First-principles data

vdW-DF-cx gives TaWTi2N4 [P3m1, no. 156] a density of states within about 0.4 eV of the Fermi energy of 0.398 states/eV per atom.
PET-OMat-S (machine-learned potential) predicts that MnCoPtPd [Pmm2] has a compression modulus of 143 GPa.